First-principles data

[r2SCAN] LiNO2 in Imm2: energy of formation = -0.97 eV/atom; vs experiment: LiNO2 (phase not stated): formation enthalpy = -372.4 kJ/mol (298 K)
[GFN1-xTB (tight binding)] Ge3C in P3m1: shear modulus (Hill average) = 31.64 GPa, Young's modulus (Hill average) = 85.41 GPa, elastic constant C11 = 128.9 GPa, elastic constant C12 = 82.46 GPa, elastic constant C13 = 57.41 GPa, elastic constant C33 = 208.1 GPa